Within r2SCAN, Li2BiIO6 (space group Fm-3m) (remark: doubtful: two programs disagree under PBEsol) is found to have a hole mass (harmonic mean over directions) of 0.546 m_e. Within r²SCAN+D3(BJ), MgSnAsP (space group I212121) is found to have a hole mass (harmonic mean over directions) of 0.267 m_e. Within mTASK, CsRbCdCa₂O₄ (space group Cm) (remark: doubtful) is found to have a hole mass (harmonic mean over directions) of 2.756 m_e. CaWS₄ (space group I4₁/a) was studied in r2SCAN, where its hole mass (harmonic mean over directions) equals 1.315 m_e and its highest zone-centre vibration of the computed cell equals 478.5 cm⁻¹. Within r2SCAN, Cs₂TaSI₅ (space group I4mm) is found to have a hole mass (harmonic mean over directions) of 0.912 m_e. Within r2SCAN, CsBiS2 (space group R3m) is found to have a hole mass (harmonic mean over directions) of 1.634 m_e. SnGe2SiO8 (space group P2/m) was studied in r2SCAN, where its hole mass (harmonic mean over directions) equals 1.413 m_e. In4Al3P6As (space group Cm) was studied in r2SCAN, where its hole mass (harmonic mean over directions) equals 0.267 m_e. Ga2Si4O11 (space group P-1) was studied in HSE06+D3(BJ) (remark: doubtful), where its hole mass (harmonic mean over directions) equals 4.608 m_e. Within rVV10, KPN₂ (space group Fd3̄m) (remark: doubtful) is found to have a hole mass (harmonic mean over directions) of 0.749 m_e. Tl₂H₂IBr₃ (space group Fmm2) was studied in r2SCAN, where its hole mass (harmonic mean over directions) equals 0.552 m_e, its highest zone-centre vibration of the computed cell equals 1165 cm⁻¹ and its energy of mixing from TlHBr2 and TlHI2 in the I4/mcm structure equals 3.886 meV/atom. Pb₃Zr₂HfO₉ (space group P3m1) was studied in LDA, where its hole mass (harmonic mean over directions) equals 0.918 m_e.